{"formula": "non-crystalline In-Zn oxide of metal composition In:Zn = 1:3", "case": "Zn atom (bonded to 4 O; 2.49 Å from the defect) at two interstitial H from a split H2 (charge 0; as one H on metal and a hydroxyl; the metals nearest to either H are Zn at 1.6 Å, Zn at 1.7 Å, Zn at 2.5 Å, Zn at 2.5 Å and In at 2.7 Å)", "xc": "DFT (r2SCAN)", "remark": "such values missed their lab check; a learned potential made the glass; includes a lasting rearrangement of the glass", "quadrupole coupling C_Q of ⁶⁷Zn [MHz]": -14.9, "field-gradient asymmetry η": 0.54}
{"formula": "amorphous Ga-Zn oxide (Ga:Zn = 2:1)", "case": "Zn atom (bonded to 4 O; 3.35 Å from the defect) at interstitial H (charge -1; as a hydroxyl; nearest metals Ga at 2.5 Å, Ga at 2.5 Å, Ga at 2.6 Å, Ga at 3.0 Å and Ga at 3.1 Å)", "xc": "DFT (r2SCAN)", "remark": "such values missed their lab check; a learned potential made the glass; metals trap two of the electrons; includes a lasting rearrangement of the glass", "quadrupole coupling C_Q of ⁶⁷Zn [MHz]": 16.9, "field-gradient asymmetry η": 0.57}
{"formula": "In-Ga-Zn oxide (amorphous, 2:1:2 metal atomic ratio)", "case": "Zn atom (bonded to 4 O; 3.38 Å from the defect) at an O vacancy (charge +2; the missing O was bonded to 2 In and 1 Ga; nearest metals Ga at 2.0 Å, In at 2.4 Å, In at 2.4 Å, Zn at 3.1 Å and Ga at 3.3 Å)", "xc": "DFT (r2SCAN)", "remark": "such values missed their lab check; a learned potential made the glass", "quadrupole coupling C_Q of ⁶⁷Zn [MHz]": -22.5, "field-gradient asymmetry η": 0.53}
{"formula": "In-Ga-Zn oxide (amorphous, 2:1:1 metal atomic ratio)", "case": "Zn atom (bonded to 4 O; 3.36 Å from the defect) at an O vacancy holding one H (charge -1; as H on metal; the missing O was bonded to 1 Ga and 2 Zn; nearest metals Zn at 1.6 Å, Ga at 1.6 Å, Zn at 2.6 Å, Zn at 2.7 Å and Zn at 3.4 Å)", "xc": "DFT (r2SCAN)", "remark": "such values missed their lab check; a learned potential made the glass; it may ionize in a larger cell; metals trap two of the electrons, and in HSE06 such forms are almost never as stable as charge +1", "quadrupole coupling C_Q of ⁶⁷Zn [MHz]": -9.6, "field-gradient asymmetry η": 0.65}
{"formula": "amorphous In-Ga-Zn oxide (In:Ga:Zn = 1:3:6)", "case": "Zn atom (bonded to 3 O; to 4 O without the defect; 2.08 Å from the defect) at an O vacancy (charge 0; the missing O was bonded to 1 Ga and 3 Zn; nearest metals Ga at 1.6 Å, Zn at 1.6 Å, Zn at 2.1 Å, Zn at 2.4 Å and Ga at 3.4 Å)", "xc": "HSE06 on r2SCAN geometries", "remark": "such values missed their lab check; a learned potential made the glass", "quadrupole coupling C_Q of ⁶⁷Zn [MHz]": 37.9}
{"formula": "In-Ga-Zn oxide (amorphous, 2:3:1 metal atomic ratio)", "case": "Zn atom (bonded to 5 O; 3.81 Å from the defect) at interstitial H (charge -1; as H on metal; nearest metals Zn at 1.6 Å, Zn at 1.8 Å, In at 2.6 Å, Ga at 3.1 Å and Ga at 3.4 Å)", "xc": "DFT (r2SCAN)", "remark": "such values missed their lab check; a learned potential made the glass; usually not the lowest form at this charge; includes a lasting rearrangement of the glass", "quadrupole coupling C_Q of ⁶⁷Zn [MHz]": -15.9, "field-gradient asymmetry η": 0.87}
{"formula": "non-crystalline Ga-Zn oxide of metal composition Ga:Zn = 1:5", "case": "Zn atom (bonded to 4 O; 2.75 Å from the defect) at an O vacancy holding one H (charge +1; as H on metal; the missing O was bonded to 1 Ga and 2 Zn; nearest metals Zn at 1.7 Å, Zn at 1.9 Å, Ga at 2.4 Å, Zn at 2.8 Å and Zn at 2.8 Å)", "xc": "LAK on r2SCAN geometries", "remark": "such values missed their lab check; a learned potential made the glass", "quadrupole coupling C_Q of ⁶⁷Zn [MHz]": -15.0}
{"formula": "In-Ga-Zn oxide (amorphous, 1:2:1 metal atomic ratio)", "case": "Zn atom (bonded to 4 O; 3.89 Å from the defect) at interstitial H (charge -1; as H on metal; nearest metals Zn at 1.7 Å, Ga at 1.9 Å, Zn at 2.4 Å, Ga at 2.5 Å and In at 3.4 Å)", "xc": "HSE06 on r2SCAN geometries", "remark": "such values missed their lab check; a learned potential made the glass; usually not the lowest form at this charge", "quadrupole coupling C_Q of ⁶⁷Zn [MHz]": 18.4}